{"compound": "Zn₂Sc", "space_group": "Fd3̄m, cubic", "method": "GGA-PBEsol", "phonon-limited resistivity at 300 K [μΩ cm]": 33.8}
{"compound": "AlCaBa₂", "space_group": "P4/mmm, tetragonal", "method": "r²SCAN", "phonon-limited resistivity at 300 K [μΩ cm]": 50.6}
{"compound": "CoPtGeSi", "space_group": "Pmn2₁, orthorhombic", "method": "GGA-PBEsol", "phonon-limited resistivity at 300 K [μΩ cm]": 26.8}
{"compound": "W₃Ti₂N₅", "space_group": "P6̄m2, hexagonal", "method": "GGA-PBEsol", "phonon-limited resistivity at 300 K [μΩ cm]": 47.5}
{"compound": "LaRh2Si2N", "space_group": "I4/mmm", "method": "GGA-PBEsol", "phonon-limited resistivity at 300 K [μΩ cm]": 28.0}
{"compound": "Al₅Ag₃", "space_group": "P6̄m2, hexagonal", "method": "GGA-PBEsol", "phonon-limited resistivity at 300 K [μΩ cm]": 10.5}
{"compound": "ZnHfIn", "space_group": "I4mm, tetragonal", "method": "r²SCAN", "phonon-limited resistivity at 300 K [μΩ cm]": 20.4}
{"compound": "AuRu₂Y₃", "space_group": "P4/mmm, tetragonal", "method": "r²SCAN", "phonon-limited resistivity at 300 K [μΩ cm]": 10.4}
{"compound": "CdAu₂Zr₃", "space_group": "P4/mmm, tetragonal", "method": "GGA-PBEsol", "phonon-limited resistivity at 300 K [μΩ cm]": 23.6}
{"compound": "Sn₂Mo₃V₃", "space_group": "R32, rhombohedral", "method": "GGA-PBEsol", "phonon-limited resistivity at 300 K [μΩ cm]": 52.8}
{"compound": "Sn₂Cu₂PdAg₃", "space_group": "Amm2, orthorhombic", "method": "r²SCAN", "phonon-limited resistivity at 300 K [μΩ cm]": 17.2}
{"compound": "V7Rh", "space_group": "Im-3m", "method": "GGA-PBEsol", "phonon-limited resistivity at 300 K [μΩ cm]": 25.4}
{"compound": "CuBaSi", "space_group": "P6̄m2, hexagonal", "method": "GGA-PBEsol", "phonon-limited resistivity at 300 K [μΩ cm]": 36.5}
{"compound": "Y2Si3", "space_group": "Fdd2", "method": "r²SCAN", "phonon-limited resistivity at 300 K [μΩ cm]": 55.1}
{"compound": "ZnCuY", "space_group": "Cmcm, orthorhombic", "system": "in the unit cell of YPdZn", "method": "GGA-PBEsol", "phonon-limited resistivity at 300 K [μΩ cm]": 32.0}
{"compound": "Al₂Ni₃Y", "space_group": "Cmmm, orthorhombic", "system": "in the unit cell of YNi₃Ga₂", "method": "GGA-PBEsol", "phonon-limited resistivity at 300 K [μΩ cm]": 15.7}